Simulation summary

* B1 Cd1 Li1 Se3(010) surface (space group Cc): r2SCAN+rVV10 surface energy per unit area 0.5 J/m2
* Mn2B2H (space group I41/amd): r²SCAN density ρ 6.11 g/cm3, decomposition energy (negative if stable) 225 meV per atom, cohesive energy Ec 4.38 eV atom⁻¹, density of states at the Fermi energy 0.29 per eV per atom
* Ba8Rh2Pt (space group C2/m): r2SCAN+rVV10 density ρ 4.89 g/cm3, decomposition energy (negative if stable) 40 meV per atom, cohesive energy Ec 3.52 eV atom⁻¹, density of states at the Fermi energy 0.68 per eV per atom
* Li3BeGeP3 (space group Cm), (001) surface: r²SCAN (remark: may be polar) surface energy per unit area 0.6 J/m2
* Sr3Lu4O9 (space group P2/m): r2SCAN0 V/N 18 Å³ per atom
* Au1 Cs1 (space group Fm-3m), temperature: 600, bands: hse06, carriers: electrons, doping: 19: AMSET without the carriers' screening of phonons (r2SCAN's bands fitted to HSE06's, with spin-orbit coupling) electron mobility at 600 K (AMSET) 15 cm2/V·s, AMSET-calculated n-type mobility at 600 K along the axis with the second-highest mobility 15 cm2/V·s, polar optical phonon (POP) fraction of intrinsic electron scattering at 600 K 98 %, electron POP scattering rate at 600 K (undoped crystal) 334.6 per ps, μn from AMSET at 600 K and 10¹⁹ electrons/cm³ 13 cm2/V·s, electrical conductivity at an electron concentration of 10¹⁹ cm⁻³ and 600 K (AMSET) 21 S/cm
* S1 Sc1 Se1(011) surface (space group P-1): r²SCAN E_vac − E_VBM 6.2 eV
* B1 Co6 Zr2 (space group Fm-3m): r2SCAN+DMFT at 600 K with a fixed double counting (remark: with mostly assumed scattering) paramagnetic-state electron thermal conductivity at 600 K from dynamical mean-field theory 28.1 W/m·K
* B1 Ir1 La1 (space group P2_1/c): r²SCAN decomposition energy (negative if stable) -19 meV per atom, density of states at the Fermi energy 0.25 per eV per atom
* Ag1 Ca2 Cu1 O4 (space group Cmce): HSE06 calculated Eg^dir 1.01 eV, calculated band gap including spin-orbit coupling 0.91 eV
* Ti5Si2C3 MAX phase: PBEsol electron-phonon resistivity at 300 K 16 μΩ-cm
* Ge1 Ni1 O3 (space group C2/m), temperature: 300: HSE06 (remark: without scattering by spins) BTE-calculated κ_latt in the direction of easiest heat flow at 300 K (DFT-HSE06) 32.21 W/m·K, HSE06-BTE average κ_lat at 300 K with no isotope scattering 21.72 W/m·K, lattice thermal conductivity along the a axis at 300 K from the Boltzmann transport equation with HSE06 10.57 W/m·K, b-axis lattice thermal conductivity at 300 K (HSE06, phonon BTE) 32.21 W/m·K, HSE06 lattice thermal conductivity κ_lat in the c direction at 300 K from the phonon Boltzmann equation 21.11 W/m·K